First-principles data

Within HISS, hydrogen interstitial close to the amorphous SiO2/amorphous InGaZnO4 interface (4.1 Å into the amorphous SiO2 from interface 2, bonded to 1 O at charge +1, bonded to 1 Si at charge -1) (remark: one site in one model; one charge is only metastable; the same calculation in HSE06 missed its lab check) is found to have an ε(+1/0) − E_VBM, a-InGaZnO4 of 5.24 eV.